Computed values

Calculations on the (010) surface of C6H8MnO4 in C2/c (ending in MnH2O2 over 2 H, from the bulk band edges) with r2SCAN+rVV10 yield an electron affinity χ of 1.92 eV.
With DFT-r2SCAN, we obtain for an AgPtF6(10-1) slab in #2 (top layer half a plane of F, then F) an outward relaxation of surface F atoms relative to the slab center of -0.08 Å.
With r2SCAN with HSE06 band edges, we obtain for a Cr(Cu) center in CuAuGa2O4 in #187 an emission FWHM at room temperature for hole capture in charge state 0 of 0.31 eV.
With r2SCAN+rVV10 with HSE06 band edges, we obtain for a V(Te) center in SrCa2Te3 in #71 (Wyckoff 4j, x = 0.5, y = 0, z = 0.17) (remark: further charges may be stable) a spectral width of the emission at room temperature (e⁻ capture, initial q = +2) of 0.36 eV.
With DFT-HSE06, we obtain for Al on Si's site in SiSeS in Cmmm (remark: further charges may be stable) a (0/1-) thermodynamic transition level above the valence band edge of 0.73 eV and a (0/1-) thermodynamic transition level below the conduction band edge of 2.31 eV.
With DFT-HSE06, we obtain for Sc migration by the vacancy mechanism in TiO2 in I41/amd (anatase, on Ti's site, paired with a vacancy of Ti, charge -5) (remark: The guest and the vacancy have formal charges of one sign, so they may repel, and be kept together only by the definition) a migration energy barrier Em parallel to the (1 0 -1) plane of 2.42 eV and a maximum saddle-point energy of jumps in which the solute moves of 2.42 eV.
Calculations on a Mg(Ba) center in BaMg2Bi2 in #164 (Δμ at the growth limit of lowest defect ΔHf) with r2SCAN+rVV10 with HSE06 band edges yield a formation energy E_f of the defect with charge 0 for a Fermi level at the top of the valence band of 0.49 eV.
Calculations on the (102) surface of MgAl2SiN4 in I-42m (ending in 2 N over MgAl2Si) with DFT-r2SCAN yield an outward relaxation of surface N atoms relative to the slab center of 0.00 Å.